The (111) surface of L12 ZrPt3 (Pm-3m) (sites: 2) was studied in RPA, on RPBE's structures, where its adsorption energy of CO in the random phase approximation equals -1.17 eV.